First-principles data

Sb4SiSe2S6 (R3m) by MN15-L → theoretical electronic band gap 1.2 eV
YSc2Pd4Zn (R-3m) by r²SCAN → DOS near EF (about ±0.4 eV) 0.591 states/eV per atom
Mg4ZrAg5(101) surface (P4/mmm), d_slab = 12.4 Å by SevenNet-l3i5 (machine-learned potential) → specific surface energy 0.9 J/m^2
HgZn6Te7 (P1), I substituting for Te (site 1 of 7), 1 in 14 by r²SCAN+SOC (remark: doubtful: it includes the strain energy of another functional's geometry) → substitution energy E_sub 1.0 eV